| Formula | Symmetry | Theory | Remark | Result |
|---|---|---|---|---|
| Ge₂Sb₂Te₅ (GST225) | P-1 | PET-MAD-S 1.6 (machine-learned potential) | doubtful: the cells may differ in a second way, such as a distortion that only some of them made, so their differences needn't come from the stated change | energy relative to the ordered Cm structure 8.433 meV/atom |
| SnGeO₄ | Cmmm | DFT (PBEsol) | - | Voigt–Reuss–Hill shear modulus 105.2 GPa; modulus of elasticity (Hill average) 270.5 GPa |